Computed values

[GeF₃(OH)(H₂O)₂](aq) (singlet octahedral complex) was studied in B3LYP-D4/C-PCM with no outer waters, where its minimum Ge–F bond length equals 1.790 Å, its longest Ge–F bond length equals 1.805 Å, its bond distance between germanium and the hydroxyl oxygen equals 1.801 Å, its shortest Ge–OH2 bond length equals 2.063 Å and its max. germanium–water bond length r(Ge–Ow) equals 2.072 Å.